β-silicon nitride (space group P63/m, no. 176), Ge_Si center, charge -1, spin 1/2, about Cs symmetry, nucleus: N with 3 Si at 1.74 Å, 3.0 Å from the atom with the most spin / DD-PBE0 on HSE06 geometries (remark: this charge is never the stable one) / a_iso(¹⁴N): 4.28 MHz / nitrogen-14 anisotropic hyperfine parameter (A∥ − a)/2: 0.89 MHz / ¹⁴N quadrupole coupling constant e²qQ/h: -2.32 MHz / local spin population from Voronoi analysis: 0.036 electrons